Calculated properties

- ordered Ga0.5Al0.5Bi [P-4m2]: PBEsol (remark: doubtful) G_Hill 19.20 GPa, E_VRH 50.11 GPa, elastic modulus C11 69.89 GPa, elastic modulus C12 25.39 GPa, elastic modulus C13 33.37 GPa, elastic modulus C33 61.34 GPa
- K2BiAsSnS6 [P3], (0001)-plane biaxial strain: +3%: rSCAN calculated bandgap 1.24 eV
- Ga2AlP3 [P-3m1], with the lattice vectors of In2AlP3: PBE mean density of states in a window of roughly ±0.2 eV centred on E_F 0.594 states/eV per atom
- ZrTi5N6 [C2/m], -1.2% uniaxial strain along [010]: GFN1-xTB (tight binding) strain energy per atom 0.932 meV atom⁻¹, applied uniaxial stress (σ > 0 for tension) -3.915 GPa